Calculated properties

DFT-r2SCAN gives Zn substituting for Si (5-fold site) in Ba2Au4AgSi3 (C222) (1 in 9) a unit-cell edge length a of 6.572 angstrom, a b lattice parameter of 6.541 angstrom, a unit-cell parameter c of 10.31 angstrom, a doped-site bond distance d_avg, averaged over the 5 nearest neighbours of 2.783 angstrom and a change in cell volume per atom of 0.857 %.
DFT-r2SCAN predicts that Mo substituting for Cr in C40 CrSi2 (P6222) (1 in 9) has a unit-cell edge length a of 4.396 angstrom, a unit-cell parameter c of 6.345 angstrom, a doped-site bond distance d_avg, averaged over the 10 nearest neighbours of 2.548 angstrom and a change in cell volume per atom of 1.875 %.
DFT-r2SCAN gives CoPtF6 (P-31c) a unit-cell edge length a of 4.885 angstrom and a unit-cell parameter c of 9.177 angstrom.
DFT-r2SCAN predicts that Pb substituting for Ag in Ag2IrF6 (P-31m) (1 out of 6) has a unit-cell edge length a of 5.557 angstrom, a unit-cell parameter c of 4.973 angstrom, a doped-site bond distance d_avg, averaged over the 6 nearest neighbours of 2.455 angstrom and a change in cell volume per atom of 0.530 %.
DFT-HSE06 gives Sc2S3 (C2/c) a unit-cell edge length a of 6.496 angstrom, a b lattice parameter of 10.95 angstrom and a unit-cell parameter c of 6.349 angstrom.
DFT-r2SCAN gives Zr2Rh2Ag (P4/mbm) a unit-cell edge length a of 7.532 angstrom and a unit-cell parameter c of 3.199 angstrom.
DFT-r2SCAN predicts that Fe4Pt3Ni9 (Cmmm) has a unit-cell edge length a of 7.245 angstrom, a b lattice parameter of 14.53 angstrom and a unit-cell parameter c of 3.623 angstrom.
DFT-PBEsol gives Ga substituting for Si (next to 3 Co and 6 Nb) in Nb3Co3GeSi2 (P-6) (x_Ga = 16.7%) a unit-cell edge length a of 6.181 angstrom, a unit-cell parameter c of 3.650 angstrom, a doped-site bond distance d_avg, averaged over the 9 nearest neighbours of 2.550 angstrom and a change in cell volume per atom of 0.700 %.
DFT-r2SCAN predicts that SrAg3Ga2 (C2/m) has a unit-cell edge length a of 16.55 angstrom, a b lattice parameter of 4.348 angstrom, a unit-cell parameter c of 7.907 angstrom, a crystal density of 7.123 g/cm³, a mean nearest-neighbour (NN) spacing of 2.719 angstrom and a ∠(a, c) of the conventional cell of 115.5 degrees.
DFT-HSE06 predicts that Bi substituting for Sc in SrSc2O4 (strontium scandate) (Cmcm) (1 out of 12) has a unit-cell edge length a of 3.211 angstrom, a b lattice parameter of 10.51 angstrom, a unit-cell parameter c of 10.67 angstrom, a doped-site bond distance d_avg, averaged over the 6 nearest neighbours of 2.333 angstrom and a change in cell volume per atom of 2.616 %.
DFT-r2SCAN predicts that Ga substituting for Si in CsSiP2O7F (P21) (1 out of 4) has a unit-cell edge length a of 4.628 angstrom, a b lattice parameter of 8.122 angstrom, a unit-cell parameter c of 9.711 angstrom, a doped-site bond distance d_avg, averaged over the 6 nearest neighbours of 1.939 angstrom and a change in cell volume per atom of 2.611 %.
DFT-r2SCAN predicts that Ba2Sr7 (P-3m1) has a unit-cell edge length a of 6.887 angstrom and a unit-cell parameter c of 12.61 angstrom.
DFT-r2SCAN gives In substituting for Ag in Ba2AgZn4Ge3 (P-4m2) (1 out of 4) a unit-cell edge length a of 4.518 angstrom, a unit-cell parameter c of 10.75 angstrom, a doped-site bond distance d_avg, averaged over the 4 nearest neighbours of 2.675 angstrom and a change in cell volume per atom of 0.653 %.
DFT-r2SCAN predicts that Al substituting for Sn in Mg9GaSn2 (P4/mmm) (1 in 8) has a unit-cell edge length a of 4.396 angstrom, a unit-cell parameter c of 13.24 angstrom, a doped-site bond distance d_avg, averaged over the 12 nearest neighbours of 3.093 angstrom and a change in cell volume per atom of -0.493 %.
DFT-PBEsol predicts that Ti3Cr5 (Im-3m) has a unit-cell edge length a of 5.889 angstrom, a crystal density of 6.562 g/cm³, a mean nearest-neighbour (NN) spacing of 2.550 angstrom and an average distance from Cr to its 8 nearest neighbors of 2.550 angstrom.
r²SCAN+D3(BJ) predicts that Ga2Te2BrI (Cm) has a unit-cell edge length a of 15.43 angstrom, a b lattice parameter of 4.124 angstrom and a unit-cell parameter c of 7.201 angstrom.
r²SCAN+D3(BJ) predicts that Br substituting for Te (3-fold site) in δ-Sb2Te (1 out of 12) has a unit-cell edge length a of 4.318 angstrom, a unit-cell parameter c of 17.67 angstrom, a doped-site bond distance d_avg, averaged over the 3 nearest neighbours of 3.083 angstrom and a change in cell volume per atom of -0.103 %.
DFT-r2SCAN gives Si substituting for P in CdGePAs (Cc) (1 out of 8) a unit-cell edge length a of 8.323 angstrom, a b lattice parameter of 8.288 angstrom, a unit-cell parameter c of 6.915 angstrom, a doped-site bond distance d_avg, averaged over the 4 nearest neighbours of 2.475 angstrom and a change in cell volume per atom of 0.477 %.
DFT-r2SCAN predicts that Na substituting for Ca in Ca2PdAl3 (P63/mmc) (1 out of 12) has a unit-cell edge length a of 5.587 angstrom, a unit-cell parameter c of 8.881 angstrom, a doped-site bond distance d_avg, averaged over the 16 nearest neighbours of 3.278 angstrom and a change in cell volume per atom of -0.448 %.
DFT-HSE06 gives Zn3STe2 (Imm2) a unit-cell edge length a of 4.181 angstrom, a b lattice parameter of 12.54 angstrom, a unit-cell parameter c of 5.880 angstrom, a crystal density of 5.205 g/cm³, a mean nearest-neighbour (NN) spacing of 2.460 angstrom and a shortest interatomic distance of 2.353 angstrom.
DFT-PBEsol gives As substituting for N in UN2 (uranium dinitride) (Fm-3m) (1 out of 32) a unit-cell edge length a of 5.275 angstrom, a doped-site bond distance d_avg, averaged over the 4 nearest neighbours of 2.555 angstrom and a change in cell volume per atom of 2.924 %.
DFT-HSE06 gives N substituting for O (3-fold site) in MgMoO4 (magnesium molybdate) (Cmcm) (1 out of 24) a unit-cell edge length a of 5.744 angstrom, a b lattice parameter of 8.694 angstrom, a unit-cell parameter c of 6.444 angstrom, an average distance from the dopant site to its nearest neighbor of 1.872 angstrom and a change in cell volume per atom of 0.974 %.
DFT-HSE06 predicts that As substituting for P in KH2PO4 (monobasic potassium phosphate) (Fdd2) (1 out of 4) has a unit-cell edge length a of 10.69 angstrom, a b lattice parameter of 10.82 angstrom, a unit-cell parameter c of 7.083 angstrom, a doped-site bond distance d_avg, averaged over the 4 nearest neighbours of 1.691 angstrom and a change in cell volume per atom of 2.049 %.
DFT-r2SCAN gives Ge substituting for Si in TiTa2Si2 (P4/mbm) (1 out of 12) a unit-cell edge length a of 6.636 angstrom, a unit-cell parameter c of 3.500 angstrom, a doped-site bond distance d_avg, averaged over the 9 nearest neighbours of 2.629 angstrom and a change in cell volume per atom of 0.478 %.